Simulation summary

KGdTe4 [P4/nbm]
functional: DFT (PBEsol)
calculated band gap: 0.00 eV

YHfSb [P4/nmm]
functional: r2SCAN+rVV10
calculated band gap: 0.00 eV

CuInTe2 [Pm]
functional: DFT-LDA
calculated band gap: 0.00 eV
experimental value: CuInTe2 (chalcopyrite, I-42d): band gap = 0.95 eV (298 K)

CaAl2Se2S2 [P-4]
functional: SCAN0
calculated band gap: 5.60 eV